We ran LDA on a tellurium-for-iodine substitution in RbSr2O6I (R-3) (1 in 4) and found that its net spin magnetization integrated over the cell is 0.997 Bohr magnetons and its highest spin moment of any atom is 0.118 Bohr magnetons.